m-zirconium(IV) oxide, N on the O site, O site in a shell of 3 Zr, mean radius 2.09 Å, charge states +3 and +2 with net moments of 0 μB and 1 μB respectively, the +2 state being metastable by DD-r2SCAN (remark: one charge is never the lowest (negative U); the spin is unsure) -> mass-weighted displacement ΔQ between the charge states (+3/+2) 5.00 amu^½ Å, largest displacement of an atom between the charge states (+3/+2) 0.87 Å
m-hafnium(IV) oxide, Sc–C complex (Sc_Hf–C_O), lowest-energy configuration for each charge state by HSE06 (remark: the spin is unsure; the supercell may bias an open shell's anisotropy; not checked against measurements) -> lowest principal value of the elastic dipole (positive if it expands the crystal) (charge +1, Fermi level at the valence band top) -3.3 eV, middle principal value of the elastic dipole (positive if it expands the crystal) (charge +1, Fermi level at the valence band top) -0.4 eV, highest principal value of the elastic dipole (positive if it expands the crystal) (charge +1, Fermi level at the valence band top) 3.2 eV
α-AlF3 (01-12) surface with one additional AlF3 unit on it, reaction Al(acnac)* + 2 F* → AlF2(acnac)(g) (acnac = 4-iminopent-2-en-2-olate) at the added Al atom (originally bonded to 5 F), 1.92 nm² supercell by r2SCAN+rVV10 (remark: not checked against measurements; a state may be metastable) -> desorption energy of the etch product 2.93 eV
beta-gallium sesquioxide, Zn–Zn complex (Zn_Ga–Zn_Ga), lowest-energy configuration for each charge state by DD-r2SCAN (remark: the supercell may bias an open shell's anisotropy; not checked against measurements) -> lowest principal value of the elastic dipole (positive if it expands the crystal) (charge -1, Fermi level at the valence band top) 6.7 eV, middle principal value of the elastic dipole (positive if it expands the crystal) (charge -1, Fermi level at the valence band top) 7.0 eV, highest principal value of the elastic dipole (positive if it expands the crystal) (charge -1, Fermi level at the valence band top) 9.7 eV
zircon-type hafnium(IV) silicate, Si–F complex (Si_Hf–F_O), charge +2, spin 1/2, about C1 symmetry, nucleus: Si with 4 O at 1.57 to 1.67 Å, 1.67 Å from the atom with the most spin by HSE06 (remark: the isotropic part lacks core polarization) -> principal ²⁹Si hyperfine value (smallest in size) 26.9 MHz, principal ²⁹Si hyperfine value (middle in size) 28.7 MHz, principal ²⁹Si hyperfine value (largest in size) 29.6 MHz
SiO2 on Si0.75Ge0.25(001) pseudomorphic to Si, Si atom (bonded to 4 O at 1.61 to 1.63 Å; 5.2 Å from the defect's centre; 1.4 Å into the amorphous SiO2 from the interface) at interstitial H (charge 0; spin moment 1 μB; 0.9 Å into the amorphous SiO2 from the interface) in a stack by PBEsol ΔSCF on HSE06 geometries (remark: atoms' shifts narrowly missed their lab check; one small model of the interface; the alloy is an ordered stand-in; the mean of any spin-split line; the frozen core made Si's shifts 12% too large in test molecules) -> core-level Si 2p binding-energy shift (relative to the same atom without the defect) -0.04 eV
initially clean a-InGaZnO4 carrying 1.7 HCl per square nanometre, recoil ejection of Cl from the surface, Cl atom 0.61 Å below the topmost atom, with 1 Cl-Ga bond to the surface, recoil along the outward surface normal, 1.16 nm² cell, 0 K by r2SCAN molecular dynamics (remark: not checked against measurements; a learned potential made the glass; from the kinematics of one elastic head-on hit from behind, so not a sputtering threshold) -> minimum He ion energy to give the threshold recoil 14.0 eV, minimum Ne ion energy to give the threshold recoil 5.50 eV, minimum Ar ion energy to give the threshold recoil 5.11 eV, minimum Kr ion energy to give the threshold recoil 6.09 eV, minimum Xe ion energy to give the threshold recoil 7.60 eV, minimum electron energy to give the threshold recoil 76.5 keV
clean (110) surface of GaP, etch step (*P)2(*PH)GaCl → the surface without it + GaCl(g) (GaCl leaving; once the site has reacted with 1 HCl), 1.25 nm² supercell by r2SCAN+rVV10 -> zero-point correction to the reaction energy (to the separated products) -0.07 eV
perovskite CaTiO3:Ce (1 Ce_Ti per 8 f.u.), relaxed to zero stress, space group P1, pseudocubic a ≤ b ≤ c, monodomain at 0 K, strain clamped by r2SCAN+rVV10 with PBEsol's Born charges and ε∞ (remark: this method missed its lab check; the cell is polar, so this may be a frozen ferroelectric's response; r2SCAN+rVV10 overestimates undoped CaTiO3's permittivity) -> lowest principal static permittivity 56.9, middle principal static permittivity 64.2, highest principal static permittivity 69.9
clean surface of Al2O3 in the amorphous phase, C atom (in C2H5Zn; bonded to 3 H and C) of reacted ZnEt2 (split into C2H5Zn (on O) and C2H5 (on Al)), coverage = 0.90/nm2 by PBEsol ΔSCF on r2SCAN+rVV10 geometries (remark: not checked against measurements; one small patch, and a learned potential made the glass; other products may be lower) -> core-level C 1s binding-energy shift (relative to C bonded to 3 H and C in gaseous ZnEt2) -0.28 eV
gas-phase protolysis Rh(MeCp)(chd) + HBr → Rh(chd)Br + MeCpH, MeCpH: 1-methylcyclopentadiene, chd: 1,3-cyclohexadiene by PBE0-D3(BJ)//ωB97X-D3(BJ) (remark: the same calculation in ωB97M-V missed its lab check on activation energies; the saddle lies below the separated products; a lower saddle may exist) -> activation enthalpy at 298 K (from separated reactants, singlet path) 48.5 kJ/mol
(2×2)-O/Ru(0001) (0.25 ML, hcp hollow), C atom (bonded to 3 H and Hf) of intact adsorbed Hf(MeCp)2Me(OMe), coverage = 0.57/nm2 by PBEsol ΔSCF on r2SCAN+rVV10 geometries (remark: its lab check passed, but had no case like this; at best metastable, as a reacted form is lower) -> core-level C 1s binding energy (from the Fermi level, calibrated to one measured line) 282.67 eV